First-principles data

* sodium hexafluoroantimonate(V) (NaSbF$_{6}$) (Fm$\bar{3}$m): BLYP (remark: doubtful) hole effective mass m$_{h}$* harmonically averaged over directions 4.743 mₑ
* antifluorite lithium selenide (Fm$\bar{3}$m), +0.8% axial strain in the [001] direction: PBEsol hole effective mass m$_{h}$* harmonically averaged over directions 0.560 mₑ, Voigt–Reuss–Hill shear modulus 26.71 GPa, Young's modulus (Voigt–Reuss–Hill average) 63.72 GPa, strain energy 0.202 meV atom⁻¹, uniaxial stress σ (positive in tension) 0.486 GPa
* AsKZn (P$\bar{6}$m2): WC (remark: doubtful: the gap is so narrow that the bands may be inverted) hole effective mass m$_{h}$* harmonically averaged over directions 0.150 mₑ
* ordered Ga$_{0.5}$Al$_{0.5}$Sb (P$\bar{4}$m2): LDA hole effective mass m$_{h}$* harmonically averaged over directions 0.097 mₑ
* rutile SnO2 (P42/mnm), +3% biaxial strain in the (001) plane, other dimensions held: PBE hole effective mass m$_{h}$* harmonically averaged over directions 1.518 mₑ
* NaNbS$_{2}$ (P6$_{3}$/mmc), -1.5% axial strain in the [0001] direction: r2SCAN hole effective mass m$_{h}$* harmonically averaged over directions 0.596 mₑ
* hexagonal Li3P (P63/mmc), +0.5% biaxial strain in the (11-20) plane: WC hole effective mass m$_{h}$* harmonically averaged over directions 0.644 mₑ
* ordered KBr$_{0.25}$Cl$_{0.75}$ (Pm$\bar{3}$m): r²SCAN+D3(BJ) hole effective mass m$_{h}$* harmonically averaged over directions 1.576 mₑ
* Be$_{2}$CaP$_{2}$ (P$\bar{3}$m1): PBEsol hole effective mass m$_{h}$* harmonically averaged over directions 0.261 mₑ
* MgZn2O3 (I4/mmm): PBEsol hole effective mass m$_{h}$* harmonically averaged over directions 0.811 mₑ
* indium(I) iodide (InI) (Cmcm), at 3 gigapascals: PBEsol hole effective mass m$_{h}$* harmonically averaged over directions 0.115 mₑ, Voigt–Reuss–Hill shear modulus 15.79 GPa, Young's modulus (Voigt–Reuss–Hill average) 41.51 GPa, Hill-averaged Poisson ratio 0.314, polycrystalline P-wave velocity 3.011 km s⁻¹
* rock-salt magnesium sulphide (Fm$\bar{3}$m): PBEsol hole effective mass m$_{h}$* harmonically averaged over directions 0.484 mₑ, Voigt–Reuss–Hill shear modulus 54.96 GPa, Young's modulus (Voigt–Reuss–Hill average) 133.6 GPa, C$_{11}$ 153.1 GPa, C$_{12}$ 40.97 GPa
* rock-salt barium telluride, +1.5% axial strain in the [110] direction: rSCAN hole effective mass m$_{h}$* harmonically averaged over directions 0.411 mₑ, strain energy 1.103 meV atom⁻¹, uniaxial stress σ (positive in tension) 0.554 GPa
* layered lithium niobite: optB86b-vdW hole effective mass m$_{h}$* harmonically averaged over directions 0.643 mₑ
* GaAlP2 (P-4m2): PBE hole effective mass m$_{h}$* harmonically averaged over directions 0.276 mₑ
* GaInN$_{3}$Sc (I4mm): PW91 (remark: doubtful) hole effective mass m$_{h}$* harmonically averaged over directions 0.586 mₑ